DFT results

* a-InGaZnO4, In atom (neighbours O at 2.10, 2.15, 2.17, 2.25, 2.27 and 2.54 Å; nearest metal Ga at 3.00 Å; 3.88 Å from the defect) at an O vacancy holding one H (charge 0; as H on metal; the missing O was bonded to 1 In, 1 Ga and 1 Zn; nearest metals Ga at 1.8 Å, Zn at 2.1 Å, In at 2.5 Å, Zn at 2.7 Å and Zn at 3.2 Å): LAK on r²SCAN geometries (remark: a learned potential made the glass; it may ionize in a larger cell; this form is never the stable one in HSE06) net s spin on the atom (in its PAW sphere) 0.006 electrons, net p spin on the atom (in its PAW sphere) 0.003 electrons, net d spin on the atom (in its PAW sphere) 0.001 electrons